Relaxed structures from a DFT study of interstitial O near the interface of amorphous HfO2 on amorphous In3GaZn2O8

They can include metastable forms and reference structures, such as a clean host or a free molecule. Learned potentials proposed many of the starting structures, and made any amorphous part.

A periodic cell (Ga10Hf40In30O161Zn20), relaxed in r2SCAN:
261
Lattice="11 0 0 0 11 0 0 0 26.6804" pbc="T T T"
O 4.548 5.792 0.233
In 1.775 9.311 0.283
O 5.043 0.069 0.544
Ga 0.868 4.073 0.74
O 3.451 8.217 0.726
In 9.636 1.83 0.963
O 10.597 5.414 0.953
Zn 5.032 1.914 1.132
O 0.507 7.791 1.202
Zn 6.888 7.255 1.25
O 8.864 7.315 1.486
O 7.445 9.665 1.458
O 7.017 5.166 1.587
In 9.585 9.399 1.816
O 0.605 2.621 1.915
O 2.042 5.036 1.947
In 4.917 9.462 1.893
O 0.682 10.22 1.919
In 1.883 0.954 2.031
In 3.736 6.471 2.049
Zn 7.207 0.407 2.277
In 8.934 5.275 2.361
O 9.228 0.419 2.502
O 3.574 2.153 2.475
O 6.442 2.236 2.539
Ga 0.824 6.41 2.452
Zn 5.982 4.061 2.73
O 5.459 7.563 2.701
O 9.175 3.198 2.773
O 3.144 10.366 2.894
Zn 3.037 3.796 3.326
O 2.206 7.29 3.329
O 4.593 5.03 3.534
O 5.794 10.656 3.533
O 10.55 5.925 3.682
In 1.563 9.198 3.677
Zn 4.248 0.784 3.835
O 10.26 9.063 3.882
Zn 7.82 2.4 3.98
In 0.003 3.372 4.002
O 0.703 1.272 4.257
O 7.938 5.637 4.264
In 9.968 0.101 4.525
In 5.784 6.612 4.664
In 9.257 7.366 4.712
O 1.851 3.96 4.802
O 7.299 8.101 4.905
O 8.029 0.678 4.965
In 6.647 9.948 5.333
O 3.501 1.333 5.474
O 7.049 3.098 5.657
O 9.791 3.638 5.651
O 3.872 6.931 5.704
O 1.852 9.294 5.738
Ga 8.091 4.648 5.868
In 1.547 1.166 6.231
In 2.622 5.293 6.213
O 4.75 9.725 6.338
O 6.322 5.512 6.36
O 10.677 0.04 6.521
Ga 3.361 8.488 6.527
O 9.912 7.954 6.578
Ga 4.261 0.427 6.905
Zn 5.498 3.604 6.865
In 7.624 1.439 6.97
Zn 0.348 9.175 6.99
O 7.459 10.366 7.219
O 5.563 1.592 7.417
O 8.833 5.323 7.448
O 3.821 4.243 7.496
O 1.016 5.546 7.461
In 10.585 3.986 7.672
O 2.731 0.306 7.893
O 0.855 2.264 7.919
Ga 9.143 7.061 7.952
O 9.079 2.332 8.087
Zn 6.351 6.074 8.169
O 2.829 8.108 8.257
In 10.312 0.581 8.563
O 6.334 4.091 8.798
O 7.531 7.56 8.75
O 0.498 9.77 8.867
Zn 1.467 6.729 8.968
In 7.023 9.681 9.103
O 10.415 7.024 9.292
Zn 5.415 1.319 9.43
Zn 2.127 1.946 9.357
In 2.641 9.805 9.522
In 4.308 4.467 9.551
O 4.969 10.386 9.594
O 7.284 1.204 9.707
O 9.052 10.031 9.733
In 8.014 3.362 9.756
O 10.044 4.245 9.799
O 5.264 6.437 9.821
O 3.982 2.449 9.885
O 2.642 5.648 10.228
Ga 10.511 8.801 10.257
O 10.431 1.207 10.518
O 2.312 0.461 10.737
O 1.341 8.02 10.707
Ga 9.797 5.909 10.783
In 7.002 7.063 11.005
In 3.747 7.199 11.106
O 1.648 2.964 11.188
O 7.999 5.259 11.168
O 6.644 9.095 11.173
In 8.532 0.566 11.256
O 9.159 7.662 11.333
In 10.6 3.036 11.596
O 3.544 9.161 11.595
Ga 5.148 10.132 11.569
Zn 0.764 0.387 11.848
O 8.49 2.694 11.77
In 3.556 1.926 11.933
O 4.053 4.08 12.089
In 2.026 4.792 12.106
O 10.802 9.694 12.072
O 5.43 0.897 12.23
O 10.866 5.244 12.178
O 5.386 6.769 12.54
In 1.34 8.35 12.786
Zn 8.043 4.213 12.907
O 8.071 10.701 13.05
In 9.127 8.798 13.101
O 10.804 1.503 13.151
O 2.577 6.592 13.187
Ga 4.979 5.108 13.264
O 2.599 0.993 13.564
O 5.205 9.858 13.675
O 6.391 4.101 13.804
O 10.707 7.51 13.876
O 1.219 3.923 13.952
Zn 5.862 8.049 13.992
O 7.716 7.703 14.068
Hf 6.353 0.431 14.218
Zn 3.375 10.37 14.332
O 9.201 4.592 14.408
Hf 10.975 5.593 14.379
Zn 9.768 0.71 14.679
Hf 1.168 2.029 14.686
O 2.238 8.774 14.669
O 4.308 5.304 14.999
O 5.194 1.94 15.093
Hf 3.127 6.994 15.349
O 8.063 0.468 15.399
O 0.467 10.929 15.374
Zn 8.291 6.725 15.566
O 10.422 2.423 15.668
O 4.887 7.981 15.678
Hf 5.802 3.91 15.778
O 1.486 5.9 15.834
O 2.447 2.371 16.22
O 5.846 10.769 16.177
O 9.999 5.966 16.25
O 3.105 10.722 16.286
O 7.469 2.827 16.391
Hf 9.252 3.872 16.426
O 6.945 5.466 16.369
Hf 1.359 9.733 16.665
Hf 4.325 1.214 16.841
O 7.632 7.956 17.048
Hf 5.795 8.948 17.206
Hf 7.774 0.94 17.322
O 4.607 3.422 17.335
O 2.477 7.823 17.269
O 10.791 8.298 17.382
O 0.15 4.129 17.583
Hf 0.655 6.431 17.662
O 9.463 10.7 17.654
Hf 2.034 3.337 17.898
O 9.234 2.1 18.243
O 8.644 4.676 18.208
O 5.924 1.29 18.31
Hf 7.083 6.031 18.333
Hf 9.031 8.823 18.328
O 5.307 7.386 18.435
O 4.481 9.905 18.521
O 7.214 10.043 18.527
O 1.268 10.682 18.463
O 3.349 1.888 18.669
O 2.198 5.197 18.734
O 0.886 2.154 19.11
Hf 10.469 0.583 19.218
O 5.995 4.791 19.282
Hf 5.213 3.012 19.448
Hf 10.069 3.695 19.423
Hf 3.635 8.13 19.416
O 10.686 5.88 19.512
O 8.343 7.202 19.498
O 1.498 7.718 19.755
O 9.988 9.502 19.993
Hf 5.896 10.722 20.032
Hf 2.473 0.676 20.061
O 6.804 2.414 20.507
O 4.487 1.036 20.712
O 9.815 1.959 20.7
O 8.721 4.493 20.724
Hf 1.537 5.786 20.657
O 3.637 6.588 20.739
O 2.687 9.721 20.727
O 5.049 9.058 20.881
O 0.609 0.191 20.996
O 0.495 3.999 21.046
Hf 9.268 6.344 21.137
O 4.3 3.718 21.157
Hf 0.671 9.083 21.177
O 7.293 10.636 21.424
O 2.277 1.913 21.697
O 0.066 6.987 21.885
Hf 7.477 3.481 21.977
Hf 0.3 2.147 22.077
O 7.986 7.589 22.112
O 6.397 5.232 22.247
Hf 4.378 5.489 22.367
Hf 4.121 2.123 22.625
O 2.224 5.686 22.581
Hf 3.849 9.207 22.552
Hf 8.174 9.499 22.699
O 1.901 8.618 22.83
O 10.191 9.387 22.808
O 4.256 0.042 23.122
O 8.765 5.318 23.088
O 4.805 7.556 23.247
O 6.163 2.406 23.27
O 8.883 2.59 23.279
O 3.81 3.941 23.581
O 0.573 0.679 23.719
O 0.416 3.253 23.814
Hf 7.145 6.537 23.753
Hf 1.301 6.921 23.82
O 7.277 8.598 24.311
O 8.596 10.898 24.278
O 3.154 1.757 24.535
Hf 9.711 4.186 24.541
O 5.322 5.686 24.545
Hf 7.509 1.712 24.67
Hf 10.501 10.255 24.691
O 6.134 0.188 24.931
O 10.879 5.948 24.892
O 3.608 9.256 24.894
O 2.72 6.378 25.122
Hf 4.125 0.139 25.294
Hf 1.171 1.897 25.266
O 0.604 8.526 25.296
O 8.626 6.231 25.437
O 7.994 3.543 25.468
Hf 3.848 4.375 25.526
Hf 4.443 7.443 25.499
O 7.254 6.309 25.892
Hf 7.296 9.902 26.071
O 10.837 0.574 26.199
O 10.572 3.144 26.212
O 2.158 3.54 26.232
O 9.318 9.145 26.234
O 5.208 3.112 26.314
Hf 10.215 7.192 26.441
Zn 6.643 4.46 26.508
O 2.379 0.366 26.563
O 7.932 0.994 26.636
O 5.9 8.452 26.581

A periodic cell (Ga10Hf40In30O161Zn20, charge +1, net moment 1 μB), relaxed in r2SCAN:
261
Lattice="11 0 0 0 11 0 0 0 26.6804" pbc="T T T"
In 1.673 9.298 0.284
O 4.497 5.811 0.413
O 5.043 0.032 0.491
Ga 0.852 4.128 0.743
O 3.403 8.242 0.713
O 10.577 5.46 0.943
O 5.856 5.666 0.919
In 9.376 2.073 1.01
Zn 5.025 1.883 1.082
O 7.73 4.011 1.155
O 0.241 7.901 1.178
O 7.479 9.67 1.446
O 8.691 7.196 1.534
Zn 6.847 7.653 1.505
In 9.63 9.46 1.744
O 0.525 2.735 1.947
O 2.006 5.165 1.925
In 4.696 9.576 1.949
O 0.673 10.289 1.905
In 1.769 1.05 2.094
In 3.618 6.602 2.233
Zn 6.043 4.077 2.305
Zn 7.179 0.364 2.386
O 9.184 0.479 2.442
O 3.508 2.199 2.384
In 8.914 5.227 2.378
Ga 0.695 6.505 2.379
O 6.257 2.165 2.676
O 5.323 7.718 2.8
O 9.164 3.162 3.021
O 3.06 10.493 2.957
Zn 3.095 3.862 3.263
O 2.027 7.43 3.297
O 4.711 5.026 3.373
O 5.727 10.639 3.542
O 10.494 5.965 3.67
In 1.465 9.334 3.732
Zn 4.288 0.952 3.806
O 10.197 9.14 3.857
Zn 7.655 2.437 4.046
In 0.033 3.42 4.067
O 0.695 1.273 4.245
O 7.836 5.588 4.203
In 9.888 0.188 4.491
O 1.911 4.03 4.737
In 5.769 6.557 4.666
In 9.225 7.399 4.661
O 7.271 8.084 4.829
O 7.937 0.665 4.959
In 6.604 9.912 5.338
O 3.485 1.339 5.471
O 3.805 6.918 5.615
O 9.829 3.735 5.703
O 7.072 3.098 5.772
O 1.822 9.348 5.774
Ga 8.089 4.665 5.883
In 1.535 1.088 6.237
In 2.611 5.272 6.255
O 4.722 9.698 6.331
O 6.319 5.53 6.378
O 10.618 0.051 6.492
O 9.88 7.927 6.548
Ga 3.329 8.467 6.505
Ga 4.248 0.41 6.887
Zn 5.501 3.588 6.917
In 7.611 1.393 7.024
Zn 0.277 9.177 6.979
O 7.437 10.319 7.215
O 5.546 1.561 7.424
O 3.832 4.255 7.528
O 8.789 5.318 7.494
O 1.009 5.538 7.489
In 10.582 3.985 7.71
O 2.731 0.288 7.894
O 0.856 2.244 7.909
Ga 9.134 7.058 7.954
O 9.08 2.325 8.098
Zn 6.364 6.059 8.198
O 2.829 8.085 8.24
In 10.321 0.588 8.566
O 6.324 4.08 8.823
O 7.529 7.56 8.766
O 0.486 9.769 8.845
Zn 1.467 6.733 8.984
In 7.013 9.665 9.115
O 10.411 7.03 9.29
Zn 5.396 1.291 9.437
Zn 2.13 1.934 9.35
In 2.632 9.785 9.516
In 4.308 4.462 9.593
O 4.951 10.36 9.608
O 7.274 1.186 9.681
O 9.049 10.029 9.731
In 8.014 3.364 9.759
O 10.051 4.244 9.814
O 5.272 6.431 9.842
O 3.978 2.438 9.886
O 2.642 5.659 10.248
Ga 10.506 8.806 10.256
O 10.431 1.203 10.523
O 2.309 0.448 10.73
O 1.342 8.041 10.694
Ga 9.805 5.915 10.79
In 7.013 7.065 11.02
In 3.764 7.201 11.119
In 8.523 0.562 11.243
O 1.654 2.962 11.194
O 8.011 5.259 11.17
O 6.642 9.094 11.187
O 9.168 7.665 11.341
In 10.604 3.033 11.596
O 3.531 9.154 11.631
Ga 5.14 10.123 11.58
Zn 0.765 0.388 11.846
O 8.487 2.687 11.764
In 3.555 1.916 11.93
O 4.063 4.08 12.076
In 2.03 4.791 12.115
O 10.81 9.696 12.078
O 5.433 0.891 12.227
O 10.872 5.245 12.187
O 5.397 6.769 12.551
In 1.357 8.361 12.784
Zn 8.063 4.213 12.902
O 8.079 10.708 13.045
In 9.14 8.803 13.11
O 10.822 1.516 13.153
O 2.586 6.599 13.2
Ga 4.994 5.101 13.253
O 2.609 0.991 13.571
O 5.213 9.856 13.681
O 6.406 4.095 13.791
O 10.724 7.515 13.881
O 1.237 3.939 13.968
Zn 5.879 8.05 13.995
O 7.73 7.701 14.07
Hf 6.365 0.426 14.213
Zn 3.385 10.365 14.335
O 9.202 4.61 14.414
Hf 10.984 5.603 14.386
Zn 9.773 0.73 14.663
Hf 1.185 2.039 14.688
O 2.238 8.772 14.695
O 4.319 5.293 14.989
O 5.202 1.935 15.087
Hf 3.15 6.984 15.339
O 8.08 0.443 15.398
O 0.478 10.953 15.377
Zn 8.293 6.709 15.562
O 10.433 2.433 15.66
O 4.9 7.977 15.679
Hf 5.822 3.9 15.759
O 1.5 5.926 15.851
O 2.468 2.383 16.225
O 5.856 10.764 16.176
O 10.007 5.96 16.266
O 3.116 10.72 16.292
O 7.484 2.811 16.375
Hf 9.257 3.868 16.425
O 6.948 5.456 16.381
Hf 1.357 9.744 16.647
Hf 4.339 1.208 16.833
O 7.643 7.948 17.044
Hf 5.822 8.944 17.203
Hf 7.794 0.926 17.315
O 4.659 3.427 17.344
O 2.532 7.831 17.319
O 10.816 8.295 17.367
O 0.147 4.118 17.592
Hf 0.652 6.422 17.668
O 9.49 10.685 17.652
Hf 2.029 3.323 17.91
O 9.254 2.082 18.233
O 8.626 4.647 18.217
O 5.94 1.279 18.297
Hf 7.078 6.025 18.345
Hf 9.05 8.809 18.32
O 5.305 7.392 18.427
O 4.497 9.902 18.543
O 7.236 10.035 18.524
O 1.3 10.667 18.47
O 3.367 1.882 18.668
O 2.189 5.185 18.736
O 0.901 2.136 19.117
Hf 10.491 0.56 19.217
Hf 3.563 8.148 19.291
Hf 5.241 3.007 19.403
Hf 10.06 3.674 19.42
O 5.982 4.835 19.376
O 10.688 5.862 19.513
O 8.359 7.188 19.475
O 1.457 7.708 19.736
O 10.012 9.473 19.995
Hf 5.932 10.722 20.041
Hf 2.501 0.666 20.07
O 6.839 2.424 20.456
O 3.615 6.614 20.636
O 4.52 1.042 20.72
O 9.825 1.937 20.684
O 8.727 4.501 20.725
Hf 1.528 5.771 20.656
O 2.725 9.688 20.723
O 0.638 0.174 21.002
O 5.141 9.089 20.962
O 4.251 3.691 21.078
O 0.486 3.987 21.057
Hf 9.319 6.344 21.12
Hf 0.7 9.063 21.188
O 7.379 10.696 21.389
O 2.285 1.921 21.7
Hf 7.512 3.442 21.946
O 0.123 6.958 21.911
Hf 0.295 2.126 22.08
Hf 4.436 5.491 22.111
O 8.017 7.592 22.066
O 6.436 5.181 22.361
Hf 4.136 2.145 22.596
O 2.309 5.645 22.561
Hf 3.896 9.155 22.55
Hf 8.205 9.499 22.639
O 1.961 8.543 22.824
O 10.219 9.386 22.788
O 4.093 0.064 23.112
O 8.91 5.393 23.056
O 6.188 2.303 23.164
O 8.97 2.555 23.189
O 4.759 7.349 23.276
O 4.086 4.054 23.539
O 0.619 0.664 23.733
O 0.457 3.242 23.822
Hf 7.287 6.548 23.763
Hf 1.404 6.854 23.853
O 8.601 10.864 24.243
O 7.254 8.607 24.254
Hf 9.762 4.202 24.478
Hf 7.528 1.65 24.576
O 3.265 1.953 24.599
Hf 10.514 10.234 24.686
O 3.742 9.213 24.82
O 6.103 0.173 24.868
O 10.944 5.918 24.902
O 5.763 5.77 24.982
Hf 4.093 0.155 25.24
O 7.929 3.561 25.166
O 2.859 6.232 25.183
Hf 1.115 1.873 25.312
O 0.601 8.492 25.256
Hf 3.826 4.207 25.464
O 8.394 6.201 25.49
Hf 4.515 7.442 25.481
Hf 7.27 9.913 26.036
O 10.782 0.568 26.183
O 10.511 3.164 26.209
Zn 6.878 4.686 26.248
O 9.262 9.113 26.191
O 2.126 3.516 26.267
Hf 9.99 7.096 26.347
O 5.237 3.206 26.4
O 2.348 0.317 26.452
O 5.967 8.383 26.546
O 7.878 1.028 26.556

A periodic cell (Ga10Hf40In30O161Zn20, charge +1, net moment 1 μB), relaxed in r2SCAN:
261
Lattice="11 0 0 0 11 0 0 0 26.6804" pbc="T T T"
In 1.697 9.251 0.242
O 4.246 5.747 0.285
O 5.085 0.043 0.517
Ga 0.845 4.082 0.75
O 3.438 8.261 0.718
In 9.613 1.806 0.936
O 10.525 5.393 0.926
Zn 5.203 1.914 1.065
O 6.354 5.809 1.143
O 0.318 7.821 1.152
O 7.517 9.629 1.5
O 7.031 4.64 1.607
O 8.782 7.237 1.592
Zn 6.924 7.702 1.588
In 9.698 9.381 1.772
O 0.641 2.621 1.937
In 4.74 9.563 1.946
O 0.742 10.236 1.898
In 1.944 0.984 1.952
O 1.962 5.093 1.964
In 3.7 6.524 2.124
Zn 7.257 0.305 2.448
O 3.653 2.213 2.419
In 8.95 5.255 2.408
Ga 0.751 6.487 2.416
O 9.264 0.398 2.494
O 6.467 2.128 2.615
O 9.199 3.183 2.738
O 5.323 7.718 2.834
Zn 5.821 3.823 3.008
O 3.116 10.487 2.971
Zn 2.965 3.826 3.251
O 2.137 7.388 3.266
O 4.576 5.061 3.555
O 5.757 10.638 3.575
O 10.538 5.959 3.694
In 1.544 9.286 3.721
Zn 4.29 0.901 3.857
O 10.277 9.069 3.873
Zn 7.923 2.405 4.006
In 0.025 3.316 4.006
O 7.876 5.625 4.225
O 0.704 1.24 4.284
In 9.963 0.083 4.544
In 5.742 6.638 4.711
In 9.255 7.376 4.705
O 1.855 3.96 4.783
O 7.3 8.102 4.857
O 8.018 0.658 4.95
In 6.62 9.924 5.367
O 3.511 1.349 5.506
O 7.003 3.1 5.617
O 9.737 3.598 5.598
O 3.815 6.933 5.694
Ga 8.052 4.652 5.847
O 1.842 9.331 5.773
In 2.602 5.268 6.228
In 1.547 1.123 6.253
O 6.309 5.52 6.369
O 4.739 9.705 6.374
O 10.652 0.027 6.539
O 9.891 7.963 6.574
Ga 3.335 8.484 6.553
Ga 4.26 0.418 6.93
Zn 5.481 3.588 6.895
In 7.611 1.437 6.961
Zn 0.327 9.167 7.017
O 7.457 10.363 7.222
O 5.565 1.587 7.428
O 8.84 5.324 7.397
O 3.816 4.254 7.515
O 0.987 5.529 7.454
In 10.561 3.968 7.655
O 2.726 0.294 7.909
O 0.843 2.256 7.914
Ga 9.136 7.053 7.947
O 9.063 2.336 8.069
Zn 6.336 6.068 8.188
O 2.805 8.095 8.274
In 10.292 0.578 8.572
O 7.524 7.551 8.744
O 6.329 4.09 8.796
O 0.488 9.77 8.882
Zn 1.447 6.711 8.973
In 7.017 9.671 9.109
O 10.407 7.02 9.285
Zn 2.11 1.95 9.365
Zn 5.415 1.315 9.452
In 2.623 9.798 9.54
In 4.3 4.464 9.577
O 4.97 10.383 9.592
O 7.286 1.212 9.705
O 9.041 10.03 9.737
In 8.004 3.358 9.762
O 10.027 4.244 9.788
O 5.254 6.434 9.831
O 3.974 2.443 9.883
O 2.627 5.649 10.232
Ga 10.501 8.797 10.268
O 10.421 1.21 10.519
O 2.3 0.464 10.743
O 1.324 8.017 10.721
Ga 9.789 5.907 10.78
In 6.993 7.059 11.017
In 3.733 7.2 11.109
O 1.641 2.969 11.188
O 7.992 5.257 11.165
O 6.637 9.089 11.176
In 8.523 0.567 11.26
O 9.155 7.66 11.331
In 10.594 3.039 11.593
O 3.534 9.164 11.594
Ga 5.142 10.129 11.57
O 8.485 2.694 11.775
Zn 0.753 0.388 11.852
In 3.55 1.924 11.933
O 4.048 4.084 12.077
In 2.017 4.796 12.111
O 10.79 9.698 12.082
O 5.427 0.897 12.223
O 10.855 5.241 12.179
O 5.373 6.772 12.54
In 1.329 8.353 12.798
Zn 8.044 4.217 12.906
O 8.057 10.697 13.046
In 9.116 8.796 13.104
O 10.806 1.513 13.153
O 2.574 6.598 13.194
Ga 4.973 5.108 13.257
O 2.599 0.998 13.569
O 5.198 9.86 13.673
O 6.387 4.102 13.793
O 10.697 7.51 13.882
O 1.22 3.936 13.96
Zn 5.859 8.052 13.986
O 7.708 7.686 14.057
Hf 6.352 0.429 14.214
Zn 3.372 10.371 14.334
O 9.188 4.604 14.415
Hf 10.966 5.596 14.383
Zn 9.768 0.725 14.676
Hf 1.173 2.038 14.687
O 2.229 8.774 14.686
O 4.305 5.299 14.995
O 5.189 1.937 15.088
Hf 3.135 6.991 15.346
O 8.069 0.45 15.396
O 0.471 10.95 15.377
Zn 8.278 6.711 15.56
O 10.422 2.432 15.665
O 4.889 7.982 15.674
Hf 5.807 3.903 15.764
O 1.482 5.922 15.84
O 2.455 2.383 16.224
O 5.848 10.769 16.176
O 9.992 5.961 16.263
O 3.107 10.724 16.289
O 7.471 2.813 16.379
Hf 9.244 3.869 16.428
O 6.937 5.458 16.381
Hf 1.353 9.745 16.657
Hf 4.33 1.211 16.839
O 7.638 7.953 17.04
Hf 5.811 8.945 17.198
Hf 7.781 0.927 17.317
O 4.646 3.423 17.345
O 2.513 7.833 17.302
O 10.801 8.297 17.369
O 0.133 4.117 17.591
Hf 0.639 6.424 17.657
O 9.478 10.69 17.651
Hf 2.016 3.323 17.906
O 9.236 2.084 18.244
O 8.617 4.652 18.218
O 5.933 1.282 18.307
Hf 7.067 6.028 18.344
Hf 9.038 8.815 18.321
O 5.301 7.395 18.424
O 4.488 9.91 18.527
O 7.224 10.037 18.524
O 1.285 10.673 18.471
O 3.355 1.887 18.67
O 2.181 5.188 18.719
O 0.888 2.141 19.123
Hf 10.478 0.567 19.221
Hf 3.579 8.153 19.324
Hf 5.23 3.007 19.421
Hf 10.046 3.678 19.424
O 5.981 4.825 19.362
O 10.673 5.87 19.506
O 8.344 7.195 19.483
O 1.464 7.718 19.735
O 10.001 9.489 19.993
Hf 5.909 10.716 20.036
Hf 2.493 0.672 20.073
O 6.816 2.422 20.493
Hf 1.522 5.778 20.633
O 3.614 6.597 20.635
O 4.509 1.044 20.721
O 9.815 1.942 20.7
O 8.715 4.501 20.734
O 2.713 9.702 20.721
O 5.098 9.065 20.922
O 0.631 0.185 21.003
O 0.481 3.991 21.044
O 4.268 3.697 21.111
Hf 9.296 6.346 21.122
Hf 0.694 9.074 21.176
O 7.338 10.676 21.4
O 2.291 1.923 21.71
O 0.097 6.973 21.889
Hf 7.487 3.465 21.97
Hf 0.307 2.14 22.069
O 8.018 7.601 22.086
Hf 4.402 5.507 22.168
O 6.414 5.196 22.377
O 2.269 5.645 22.529
Hf 4.142 2.153 22.618
Hf 3.892 9.153 22.562
Hf 8.194 9.512 22.658
O 1.947 8.57 22.817
O 10.21 9.387 22.788
O 4.175 0.05 23.113
O 8.87 5.362 23.087
O 6.191 2.357 23.25
O 8.908 2.595 23.253
O 4.769 7.384 23.262
O 4.032 4.061 23.577
O 0.608 0.656 23.728
O 0.443 3.236 23.819
Hf 7.27 6.568 23.782
Hf 1.344 6.87 23.806
O 7.273 8.621 24.28
O 8.616 10.889 24.254
Hf 9.739 4.184 24.525
Hf 7.539 1.674 24.643
O 3.224 1.873 24.565
Hf 10.514 10.225 24.672
O 6.136 0.168 24.901
O 10.93 5.899 24.905
O 3.726 9.22 24.852
O 5.733 5.814 24.967
O 2.804 6.305 25.052
Hf 4.133 0.139 25.249
O 0.584 8.485 25.238
Hf 1.171 1.878 25.27
O 8.086 3.451 25.494
Hf 3.831 4.276 25.529
O 8.385 6.19 25.506
Hf 4.488 7.412 25.542
Zn 6.749 4.618 26.148
Hf 7.288 9.894 26.068
O 10.841 0.536 26.202
O 10.612 3.107 26.216
O 9.283 9.104 26.216
O 5.295 3.158 26.297
O 2.164 3.501 26.283
Hf 9.998 7.068 26.345
O 2.395 0.319 26.505
O 7.927 0.933 26.619
O 5.982 8.369 26.595
